Calculated properties

* trigonal SnS2(0001)/orthorhombic Al2TiO5(010) stack: r²SCAN+rVV10 with HSE06 band edges valence band offset ΔE_v (positive if lower in Al2TiO5) 1.59 eV, conduction band offset ΔE_c (positive if lower in Al2TiO5) -0.849 eV
* ML ZrSe2/Ca2N interface: r²SCAN+rVV10 ideal work of separation (unrelaxed) 1.94 J/m2, interfacial spacing 2.48 angstrom, WF of the contact 3.58 eV, vacuum level change (sheet-covered minus bare surface) 1.36 eV